DFT results

compound, case, method, length of its Si-Si bond to the surface (before the kick) [Å], mean Si-F bond length within the group (before the kick) [Å], net Bader (AIM) charge on the group in the pre-recoil state [e]
"initially bare Si(100), with buckled dimers (p(2×2)), then modified (added F: 13.5 per nm²)", "recoil ejection of SiF3 from the surface, kick along the outward normal to the group SiF3 as a whole, which has 1 Si-Si bond to the surface and whose Si lies 1.24 Å below the highest atom, 1.18 nm² cell at 0 K", DFT (r2SCAN), 2.32, 1.58, -0.32